formula; symmetry; case; theory; remark; result
PtN₂; #205; (111) biaxial strain, ε_∥ = -1.5%, ε_⊥ = 0; r2SCAN+rVV10; -; "hole effective mass (harmonic mean over directions) 0.280 m_0; strain energy 10.58 meV per atom; average in-plane normal stress (+ tensile, − compressive) -12.28 GPa"
AgIr₅; #123; -; DFT (PBEsol); without LO-TO splitting; top zone-centre optical mode 207 cm⁻¹